With r²SCAN+rVV10, we obtain for HfSnZrSe$_5$Te (Cm) (remark: doubtful: it includes the strain energy of another functional's geometry) an energy of mixing from Hf2ZrSe5Te and Sn2ZrSe5Te in the Cm structure of 18.96 meV/atom.